N12 gives NaLiCuF6 (space group P312) a net moment of 0.1 μB/atom. HSE predicts that K2MnGeF6 (space group R-3) (-1% isotropic strain within the (0001) plane) has a largest spin moment on one atom of 4.632 μB, an energy relative to the unstrained cell of 1.103 meV/atom and a mean in-plane stress, positive in tension of -0.944 GPa. GGA-PBEsol gives intermetallic CoNi (space group Pm-3m) an energy of formation of 0.2 eV/atom. MS-PBEl predicts that the gallium fluoride Ga2F3 (space group C2/m) (at p = 4 GPa) (remark: doubtful) has a hole mass (harmonic mean over directions) of 1.942 m_e. r2SCAN+D3(BJ) gives CClF3 (space group Cmc2_1) (at p = 4.5 GPa) a computed band gap of 7.2 eV. LDA (VWN) gives intermetallic Ni2CuSn (space group P4/mmm) a computed band gap of 0.0 eV. HSE12s predicts that intermetallic Rh5Cu2 (space group Immm) has a volume of 13 Å³/atom. rev-vdW-DF2 predicts that VBr2I (space group Ama2) (spins up-up-down-down) has a net moment of 0.0 μB/atom.